DFT results

When MoO2Cl2 adsorbed on a full inhibitor layer of N,N-dimethylaniline (bound by PhNMe2 → C8H10N* + ½ H2; 2.0 per nm²), less one molecule per cell, on clean (110) facet of Mo (in-plane cell area 1.54 nm²) is calculated with r2SCAN+rVV10, the shortest distance from the molecule's O to the surface's Mo is 2.11 Å, the shortest Mo–Mo distance between the molecule and the surface is 2.61 Å, the elevation of the precursor's Mo above the highest non-hydrogen atom of the undisturbed layer is -1.0 Å and the net molecular charge in the adsorbed state (Bader partitioning) is -1.95 e.